Calculated properties

baddeleyite-type hafnium(IV) oxide, Al_Hf center, charge +1, spin 1, about C1 symmetry, nucleus: O with 3 Hf at 2.14 to 2.20 Å, 2.6 Å from the atom with the most spin / r2SCAN on HSE06 geometries (remark: a lower, rearranged state exists) / ¹⁷O quadrupole coupling constant -10.6 MHz / site spin magnetisation (Voronoi-cell integration) 0.669 electrons
rutile titanium(IV) oxide, W_Ti center, charge +1, spin 1/2, about D2h symmetry, nucleus: O with 2 Ti at 1.96 to 2.00 Å and 1 W at 1.98 Å, 1.98 Å from the atom with the most spin, mean of 4 alike / DD-PBE0 on HSE06 geometries (remark: the sign means little, as η is near 1) / ¹⁷O quadrupole coupling constant -1.57 MHz
α-quartz silicon(IV) oxide [P3221], (F_O–V_O) defect complex, charge 0, spin 1/2, about C1 symmetry, nucleus: O with 2 Si at 1.62 to 1.65 Å, 1.65 Å from the atom with the most spin, the lower in isotropic coupling's size of 2 such / r2SCAN on HSE06 geometries / ¹⁷O quadrupole coupling constant -4.64 MHz / site spin magnetisation (Voronoi-cell integration) 0.063 electrons
corundum (aluminum(III) oxide), Mg_Al center, charge +1, spin 1, about C1 symmetry, nucleus: O with 4 Al at 1.87 to 2.02 Å, 2.48 Å from the atom with the most spin / r2SCAN on HSE06 geometries / ¹⁷O quadrupole coupling constant -1.23 MHz / site spin magnetisation (Voronoi-cell integration) 0.163 electrons
indium gallium zinc oxide [P2/m], Zn_Ga center, Ga and Zn ordered in rows, charge +1, spin 1, about Cs symmetry, nucleus: O with 1 Ga at 1.93 Å and 2 Zn at 2.05 to 2.08 Å, with the most spin, mean of 2 alike / r2SCAN on HSE06 geometries (remark: a mean over unlike nuclei or directions) / ¹⁷O quadrupole coupling constant -2.66 MHz / site spin magnetisation (Voronoi-cell integration) 0.344 electrons
hafnon (hafnium(IV) silicate), N_O center, charge +3, spin 1, about C1 symmetry, nucleus: O with 1 N at 1.29 Å, 1 Si at 1.77 Å and 1 Hf at 2.68 Å, 1.29 Å from the atom with the most spin / r2SCAN on HSE06 geometries (remark: this charge is never the stable one; a lower, rearranged state exists) / ¹⁷O quadrupole coupling constant -9.78 MHz / site spin magnetisation (Voronoi-cell integration) 0.301 electrons
monoclinic ZrO2 [P21/c], N on O's site, charge 0, spin 1/2, on the O site with 3 Zr at a mean 2.09 Å, about C1 symmetry, nucleus: O with 3 Zr at 2.04 to 2.17 Å, 2.79 Å from the atom with the most spin / DD-PBE0 on HSE06 geometries (remark: this charge is never the stable one; the sign means little, as η is near 1) / ¹⁷O quadrupole coupling constant -0.82 MHz
magnesium monoxide, P_O center, charge 0, spin 1/2, about D3d symmetry, nucleus: O with 6 Mg at 2.06 to 2.15 Å, 3.08 Å from the atom with the most spin, mean of 6 alike / r2SCAN on HSE06 geometries / ¹⁷O quadrupole coupling constant 1.20 MHz / site spin magnetisation (Voronoi-cell integration) -0.003 electrons
zinc monoxide, N_i center, charge +2, spin 1/2, about Cs symmetry, nucleus: O with 1 N at 1.33 Å and 3 Zn at 2.15 to 2.20 Å, 1.33 Å from the atom with the most spin / r2SCAN on HSE06 geometries (remark: this charge is never the stable one) / ¹⁷O quadrupole coupling constant -11.1 MHz / site spin magnetisation (Voronoi-cell integration) 0.159 electrons
zircon (ZrSiO4), N_O center, charge 0, spin 1/2, about Cs symmetry, nucleus: O with 1 Si at 1.63 Å and 2 Zr at 2.13 to 2.27 Å, 3.07 Å from the atom with the most spin, mean of 2 alike / r2SCAN on HSE06 geometries / ¹⁷O quadrupole coupling constant -2.49 MHz / site spin magnetisation (Voronoi-cell integration) 0.010 electrons
beta-gallium sesquioxide [C2/m], (Mg_Ga–H_i) defect complex, charge +1, spin 1/2, on the Ga site with 6 O at a mean 2.00 Å, about C1 symmetry, nucleus: O with 2 Ga at 1.92 to 2.11 Å and 1 Mg at 2.13 Å, with the most spin / r2SCAN on HSE06 geometries / ¹⁷O quadrupole coupling constant -11.2 MHz / site spin magnetisation (Voronoi-cell integration) 0.740 electrons
4H-carborundum, (V_Si–O_i) defect complex, 4H polytype, charge -1, spin 1/2, on the hexagonal site of Si, about Cs symmetry, nucleus: O with 2 C at 1.51 Å, part of the defect, 2.38 Å from the atom with the most spin / r2SCAN on HSE06 geometries / ¹⁷O quadrupole coupling constant -12.8 MHz / site spin magnetisation (Voronoi-cell integration) 0.047 electrons
hexagonal lanthanum sesquioxide, Al_La center, charge +1, spin 1/2, about Cs symmetry, nucleus: O with 1 Al at 1.80 Å and 3 La at 2.53 to 2.72 Å, 3.01 Å from the atom with the most spin, mean of 2 alike / r2SCAN on HSE06 geometries / ¹⁷O quadrupole coupling constant -1.31 MHz / site spin magnetisation (Voronoi-cell integration) 0.049 electrons
sinoite (disilicon dinitride oxide), Al_Si center, charge 0, spin 1/2, about C1 symmetry, nucleus: O with 1 Si at 1.59 Å and 1 Al at 1.69 Å, 2.88 Å from the atom with the most spin / r2SCAN on HSE06 geometries / ¹⁷O quadrupole coupling constant -2.99 MHz / site spin magnetisation (Voronoi-cell integration) 0.023 electrons